Simulation summary

Pt1 Rh1 Si2 Y1 (P4/nmm, No. 129), neutral platinum on the yttrium site (PtY), 40 atoms/cell / DFT (r2SCAN) / density of states within about 0.4 eV of the Fermi level 0.327 states/eV per atom
hcp Au (P6$_3$/mmc, No. 194), substitutional zinc dopant (ZnAu), 1 of 36 replaced / DFT (r2SCAN) / density of states within about 0.4 eV of the Fermi level 0.294 states/eV per atom
Chevrel-phase Mo$_6$AgSe$_8$, neutral selenium vacancy defect (VSe) (next to 4 Mo), 30 atoms/cell / hybrid DFT (HSE06) / density of states within about 0.4 eV of the Fermi level 0.358 states/eV per atom
Al2 Ca1 Cu2 (I4/mmm, No. 139), neutral copper vacancy defect (VCu) (4-fold site), 30 atoms/cell / HISS / density of states within about 0.4 eV of the Fermi level 0.362 states/eV per atom
Au1 Bi2 Ca1 (P4/nmm, No. 129) / hybrid DFT (HSE06) / density of states within about 0.4 eV of the Fermi level 0.462 states/eV per atom
Ba1 N1 Pt1 (P4$_2$/mmc, No. 131), neutral oxygen at an interstitial site (O$_\text{i}$), 24 atoms/cell / DFT (r2SCAN) / density of states within about 0.4 eV of the Fermi level 0.319 states/eV per atom
delta-Pd$_2$Al$_3$ (P$\bar{3}$m1, No. 164) / hybrid DFT (HSE06) / density of states within about 0.4 eV of the Fermi level 0.206 states/eV per atom
Al4 Co6 Cu1 Ni1 (I4/mmm, No. 139) / DFT (PBEsol) / density of states within about 0.4 eV of the Fermi level 0.975 states/eV per atom / spin polarisation near the Fermi level -36.96 % / shear modulus (Hill average) 105.1 GPa / Young's modulus (Hill average) 268.1 GPa / highest zone-centre vibration of the computed cell 390.3 cm⁻¹ / largest spin moment on one atom 0.703 μB
Ga1 Mo6 Si1 (Pm$\bar{3}$, No. 200) / hybrid DFT (HSE06) / density of states within about 0.4 eV of the Fermi level 0.379 states/eV per atom
Ag3 Ge1 S4 (Pmn2$_1$, No. 31) / vdW-DF-cx / density of states within about 0.4 eV of the Fermi level 0.599 states/eV per atom
Ag1 In5 Ni2 Pd2 (P3m1, No. 156), neutral indium vacancy defect (VIn) (site 4 of 5), 30 atoms/cell / hybrid DFT (HSE06) / density of states within about 0.4 eV of the Fermi level 0.342 states/eV per atom
As3 P1 Sb4 Sc8 (I4/mmm, No. 139) / DFT (PBEsol) / density of states within about 0.4 eV of the Fermi level 0.173 states/eV per atom / shear modulus (Hill average) 45.55 GPa / Young's modulus (Hill average) 115.2 GPa / highest zone-centre vibration of the computed cell 290.1 cm⁻¹ / energy of mixing from Sc2AsSb and Sc2PSb in the P4/mmm structure -0.613 meV/atom / Poisson's ratio (Hill average) 0.264